[RPBE//rev-vdW-DF2] the reaction CH3CH2I* → CH3CHI* + H* on Mo(110) precovered with 2.7 CH2CHCH2 per nm², 1.12 nm² cell (remark: the barrier may be too high, as the path starts above the reactants' lowest state; any barrier to entering the layer is left out; a reactant or product has no intact minimum; further bonds break past the saddle): energy of the transition state relative to the gas-phase reactant = 1.12 eV